Computed values

## Si dangling bond (backed by three O) with added O near the interface of SiO2 on Si0.75Ge0.25(110) strained to Si, 4.3 Å into the amorphous SiO2 from interface 2
DFT-r2SCAN results
remark: one site in one model; a lower electronic state wasn't relaxed; the site was built around H, so may be tight; a lower structure may be missing; not checked against measurements
binding energy (positive if bound) relative to a free O atom (charge -1 before and after): 7.11 eV